Computed values

| formula | space group | system | method | average outward displacement of the defect's nearest neighbors [Å] | largest host-atom relaxation distance [Å] |
|---|---|---|---|---|---|
| Sn2GeSe6 | C2/m | neutral Se vacancy (next to 2 Ge and 1 Sn), 27 atoms per supercell | PBE+D3(BJ) | 0.270 | 0.294 |